compound & space group & method & remark & result \\
\hline
Ta2CdBr6 & C2/m & vdW-DF-cx & - & density of states within about 0.2 eV of the Fermi level 0.270 states/eV per atom \\
Zr₂O & #136 & DFT-LDA & - & density of states within about 0.2 eV of the Fermi level 0.503 states/eV per atom \\
LaRu₂Zn₂C & #123 & mBEEF & - & density of states within about 0.2 eV of the Fermi level 0.454 states/eV per atom \\
VFe2 & Fd-3m & DFT (PBEsol) & doubtful & density of states within about 0.2 eV of the Fermi level 1.280 states/eV per atom; spin polarisation near the Fermi level -0.27 %; shear modulus (Hill average) 123.4 GPa; Young's modulus (Hill average) 312.6 GPa; elastic constant C11 362.8 GPa; elastic constant C12 153.9 GPa \\